First-principles data

ZB InP, substitutional C impurity at the In site (CIn), charge +1, no free-carrier scattering, 1e20 defects/cm³ | r²SCAN + T-matrix and Boltzmann transport (remark: this method missed its lab check on dopants that give free carriers; the defect's scattering is probably a little low) | κ_lat at 300 K with boundary scattering (L = 20 nm) 3.46 W m⁻¹ K⁻¹ | κ_lat at 300 K with boundary scattering (L = 100 nm) 7.15 W m⁻¹ K⁻¹ | κ_lat at 300 K with boundary scattering (L = 1000 nm) 14.3 W m⁻¹ K⁻¹
monoclinic Ga2O3, oxygen vacancies, fourfold O site, charge +2, no free-carrier scattering, 1e20 defects/cm³, averaged over directions | r²SCAN + T-matrix and Boltzmann transport (remark: this method missed its lab check on dopants that give free carriers; the defect's scattering is probably a little low; a lower structure may have been missed; this charge state may not be the stable one) | κ_lat at 300 K with boundary scattering (L = 20 nm) 5.23 W m⁻¹ K⁻¹ | κ_lat at 300 K with boundary scattering (L = 100 nm) 8.16 W m⁻¹ K⁻¹ | κ_lat at 300 K with boundary scattering (L = 1000 nm) 12.3 W m⁻¹ K⁻¹
3C-SiC (F-43m), Bi on Si's site, charge +1, no free-carrier scattering | r²SCAN + T-matrix and Boltzmann transport (remark: this method missed its lab check on dopants that give free carriers; the defect's scattering is probably a little low; rough, as it's largely extrapolated to long waves) | kL (300 K, defect conc. 1e21 cm⁻³) 46.0 W m⁻¹ K⁻¹
C (Fd-3m), F on C's site, neutral, 1 unpaired electron | HSE06 (partly with r²SCAN force constants) + T-matrix and Boltzmann transport (remark: the same calculation in r2SCAN missed its lab check; leaves out scattering by the defect's spin or reorientation; from a small supercell, whose images affect the defect strongly) | κph (T = 300 K, n_def = 1 × 10¹⁷ cm⁻³) 2600 W m⁻¹ K⁻¹ | lattice component of the thermal conductivity at 300 K with 1 × 10¹⁸ defects per cm³ 2440 W m⁻¹ K⁻¹ | lattice thermal conductivity κl (300 K, 1e19 defects/cm³) 1710 W m⁻¹ K⁻¹ | phonon thermal conductivity at 300 K and a defect density of 1 × 10²⁰ cm⁻³ 723 W m⁻¹ K⁻¹ | kL (300 K, defect conc. 1e21 cm⁻³) 264 W m⁻¹ K⁻¹